DFT results

orthorhombic Sr$_5$CaGeO$_8$ in No. 71 by HSE06 (remark: doubtful: it includes the strain energy of another functional's geometry) → alloy formation enthalpy from the Fm$\bar{3}$m parent compounds Ca$_6$GeO$_8$ and Sr$_6$GeO$_8$ 13.17 meV atom⁻¹